{"compound": "Sn3C", "space_group": "R-3m", "method": "AM05", "theoretical band gap [eV]": 0.0}
{"compound": "Be2Al2Si2P3N3", "space_group": "P1", "method": "r2SCAN+D3(BJ)", "theoretical band gap [eV]": 1.2}
{"compound": "Rb2I2Br3Cl", "space_group": "R3m", "method": "HSE06", "theoretical band gap [eV]": 2.8}
{"compound": "ScO2", "space_group": "C2/m", "system": "+1.5% uniaxial strain along [100]", "method": "HSE06", "theoretical band gap [eV]": 5.2}
{"compound": "V5Zn", "space_group": "Cmmm", "method": "HSE03", "theoretical band gap [eV]": 0.0}
{"compound": "Tl2SeSO5", "space_group": "P1", "system": "lattice fixed to that of Cs2SeSO5", "method": "r2SCAN+rVV10", "theoretical band gap [eV]": 3.7}
{"compound": "Ag2Al", "space_group": "C2/c", "system": "lattice fixed to that of Ag2In", "method": "HSE06", "theoretical band gap [eV]": 0.0}
{"compound": "hexagonal boron nitride", "system": "uniaxial [11-20] strain of +0.5%", "method": "DD-RSH-CAM", "theoretical band gap [eV]": 6.6, "expt.": "unstrained BN (hexagonal, P63/mmc): band gap 6.4 eV (approximate)"}